DFT results

Formula	Space group	Functional	Result
RbEuW2O8	C2/c	DFT-r2SCAN	electron effective mass at 8° from the normal to the bc plane 6.9 m_0; m_e* along b 30 m_0
Cu3Ni(OH)6Cl2	R-3m	r2SCAN+U	m_n* parallel to the (001) plane 22 m_0; m_e* along c 18 m_0